Calculated properties

[r²SCAN] lithium scandium oxide [I4_1/amd]: D_calc = 3.44 g/cc, energy relative to competing phases = -67 meV per atom, cohesive energy Ec = 6.07 eV per atom
[r²SCAN] Al2O2BrCl [Pmm2]: atomic volume = 16.2 Å^3/atom
[PBE] K4CdAs2 [R-3m]: total magnetic moment per atom = 0.00 μB per atom
[r²SCAN] La2PtH3O2 [C2/m]: enthalpy of formation = -1.95 eV per atom
[r²SCAN] Ni3S2 [Pc]: D_calc = 6.06 g/cc, energy relative to competing phases = 30 meV per atom, cohesive energy Ec = 4.38 eV per atom, DOS at the Fermi level = 0.48 per eV per atom [expt.: Ni3S2 (R32): cohesive energy 4.3 eV per atom; Ni3S2 (heazlewoodite, R32): density 5.82 g/cm³ (measured specific gravity, natural mineral)]
[r²SCAN] Fe12GaN4 [Im-3]: site magnetic moment (max.) = 2.63 Bohr magnetons, saturation magnetisation μ_0M_s = 0.70 T, magnitude of the spin polarization at the Fermi level = 49 %, energy of the lowest non-ferromagnetic order relative to the ferromagnetic state = -44 meV per magnetic atom
[HSEsol] PbAs2O6 [P-31m]: total magnetic moment per atom = 0.00 μB per atom
[PBE] MoOsB4 [P-6m2]: D_calc = 9.82 g/cc, energy relative to competing phases = 24 meV per atom, cohesive energy Ec = 6.92 eV per atom, DOS at the Fermi level = 0.30 per eV per atom
[r²SCAN] SmHS2 [P21/m]: enthalpy of formation = -1.57 eV per atom
[r2SCAN+U+rVV10] MnGe3O7 [R-3]: total magnetic moment per atom = 0.00 μB per atom
[r2SCAN+U] Pr4CoIr3O14 [R-3m] (remark: 4f moments left out): total magnetic moment per atom = 0.09 μB per atom
[PBE] LiCa2Pt [Fm-3m]: D_calc = 5.05 g/cc, energy relative to competing phases = 64 meV per atom, cohesive energy Ec = 3.26 eV per atom, DOS at the Fermi level = 0.68 per eV per atom